Simulation summary

We ran DFT-LDA on substitutional Ag in ruthenium (doped with 4.17% silver) and found that its electronic DOS in a window of about ±0.4 eV centered on the Fermi energy is 0.881 states/eV per atom.
We ran r²SCAN on a neutral Se vacancy in Sc2AsSe in P4/mmm (32-atom cell) and found that its electronic DOS in a window of about ±0.4 eV centered on the Fermi energy is 0.411 states/eV per atom.
We ran r²SCAN on Sc6CuAuAl4 in I4/mmm and found that its electronic DOS in a window of about ±0.4 eV centered on the Fermi energy is 0.625 states/eV per atom, its Hill-averaged shear modulus GH is 43.21 GPa, its Young's modulus (Voigt–Reuss–Hill average) is 111.5 GPa, its Voigt-Reuss-Hill Poisson ratio ν_VRH is 0.290, its aggregate compressional wave velocity VP is 5.596 km/s and its polycrystalline transverse sound velocity is 3.046 km/s.
When a neutral Ge-site vacancy (5-fold site) in SnAg₄Sr₂Ge₃ in P4̄m2 (30-atom simulation cell) is calculated with HSEsol, the electronic DOS in a window of about ±0.4 eV centered on the Fermi energy is 0.372 states/eV per atom.
We ran r²SCAN on substitutional Cd on the Ga site in GaMg₂Ba₂ in P1̄ (sublattice concentration 1/6) and found that its electronic DOS in a window of about ±0.4 eV centered on the Fermi energy is 0.660 states/eV per atom.
We ran BLYP on FeRuCaP₂ in I4̄m2 and found that its electronic DOS in a window of about ±0.4 eV centered on the Fermi energy is 0.424 states/eV per atom.
When Ti substituting for In in alpha′-Ag3In in Pm-3m (1 in 8) is calculated with GGA-PBEsol, the electronic DOS in a window of about ±0.4 eV centered on the Fermi energy is 0.349 states/eV per atom.
When substitutional Mn on the Co site in PtCo₂Fe₉ in P4/mmm (sublattice concentration 1/4) is calculated with GGA-PBEsol, the electronic DOS in a window of about ±0.4 eV centered on the Fermi energy is 0.897 states/eV per atom, the spin polarization near EF is -4.44 %, the total magnetic moment per cell is 51.98 Bohr magnetons and the highest spin magnetic moment among all atomic sites is 2.701 Bohr magnetons.
We ran r²SCAN on substitutional Ni on the Rh site in Co₂RhNb₂ in P4/mbm (sublattice concentration 1/6) and found that its electronic DOS in a window of about ±0.4 eV centered on the Fermi energy is 0.765 states/eV per atom.
We ran r2SCAN+SOC on substitutional Al on the B site in yttrium hexaboride in Pm3̄m (sublattice concentration 1/24) and found that its electronic DOS in a window of about ±0.4 eV centered on the Fermi energy is 0.132 states/eV per atom.
We ran r²SCAN on a neutral Pd-on-Sc antisite (14-fold site) in Sc3PdAg2 in P4/mmm (24-atom cell) and found that its electronic DOS in a window of about ±0.4 eV centered on the Fermi energy is 0.756 states/eV per atom.
When VAg₂BaSe₂S₂ in C2 is calculated with mBEEF, the electronic DOS in a window of about ±0.4 eV centered on the Fermi energy is 0.272 states/eV per atom, the spin polarization near EF is 81.56 % and the highest spin magnetic moment among all atomic sites is 1.358 Bohr magnetons.
When a neutral Au-on-Ag antisite defect in Ag₃AuBa₈ in R3̄m (24-atom simulation cell) is calculated with GGA-PBEsol, the electronic DOS in a window of about ±0.4 eV centered on the Fermi energy is 1.006 states/eV per atom.
We ran WC on Ta2Mo2Si2BC5 in P3m1 (far pair) and found that its electronic DOS in a window of about ±0.4 eV centered on the Fermi energy is 0.486 states/eV per atom.
When Pb₃ZnS₄ in Pm3̄m is calculated with HSE, the electronic DOS in a window of about ±0.4 eV centered on the Fermi energy is 0.101 states/eV per atom.
We ran DFT-LDA on a neutral Ba vacancy (site 2 of 2) in Ba3Sn2BiO9 in P-3m1 (30-atom cell) (remark: doubtful: the average over energy may be far from the value at the Fermi level itself, and can even change the other way) and found that its electronic DOS in a window of about ±0.4 eV centered on the Fermi energy is 0.318 states/eV per atom.
We ran r²SCAN on dimolybdenum nitride in Pmmn and found that its electronic DOS in a window of about ±0.4 eV centered on the Fermi energy is 0.387 states/eV per atom.
When Mg2Fe3P in R-3m is calculated with DFT-LDA (remark: not the ground state), the electronic DOS in a window of about ±0.4 eV centered on the Fermi energy is 0.848 states/eV per atom, the spin polarization near EF is -39.53 % and the highest spin magnetic moment among all atomic sites is 1.713 Bohr magnetons.
We ran r2SCAN+SOC on substitutional Pd on the Ru site in Sn₂Ru in I4/mcm (sublattice concentration 1/8) and found that its electronic DOS in a window of about ±0.4 eV centered on the Fermi energy is 0.537 states/eV per atom.
When Al₃CuRu₂ in Pmma is calculated with r²SCAN, the electronic DOS in a window of about ±0.4 eV centered on the Fermi energy is 0.508 states/eV per atom.
When Al₅GaSrBa₄ in P6̄m2 is calculated with HSE03, the electronic DOS in a window of about ±0.4 eV centered on the Fermi energy is 0.583 states/eV per atom.
We ran DFT-LDA on TaSe₄ in C2/c and found that its electronic DOS in a window of about ±0.4 eV centered on the Fermi energy is 0.269 states/eV per atom.
When A15 IrNb₃ is calculated with LDA (VWN), the electronic DOS in a window of about ±0.4 eV centered on the Fermi energy is 0.788 states/eV per atom.
We ran GGA-PBEsol on Zn₅Pd₆Hf in Cmmm and found that its electronic DOS in a window of about ±0.4 eV centered on the Fermi energy is 0.321 states/eV per atom, its Hill-averaged shear modulus GH is 59.51 GPa, its Young's modulus (Voigt–Reuss–Hill average) is 159.5 GPa, its Voigt-Reuss-Hill Poisson ratio ν_VRH is 0.340, its aggregate compressional wave velocity VP is 4.724 km/s and its polycrystalline transverse sound velocity is 2.323 km/s.